With GGA-PBEsol, we obtain for the $\mathrm{In_{Ga}}$[0] defect (site 2 of 5) in monoclinic InGa$_{5}$P$_{2}$As$_{4}$ (Cm) (pure-element reservoirs, 36-atom supercell) a formation energy of 0.37 eV. With r2SCAN meta-GGA, we obtain for tetragonal Sc$_{4}$PdIn$_{3}$ (P4/mmm) a volume of 21.3 Å³ per atom. With WC, we obtain for a (10$\bar{1}$0)-oriented surface of hexagonal FeGa$_{2}$Al$_{6}$ (P$\bar{6}$2m) (6.1 Å thick film) a net magnetic moment of 0.10 μB per atom. Calculations on rhombohedral NaLi$_{4}$NBr$_{2}$ (R$\bar{3}$m) with MACE-MPA-0 (machine-learned potential) yield an elastic constant C44 of 24.26 GPa, a Poisson's ratio (Hill average) of 0.222, a longitudinal speed of sound in a polycrystal of 4.959 km/s, a transverse speed of sound in a polycrystal of 2.963 km/s and an elastic Debye temperature of 382.2 K.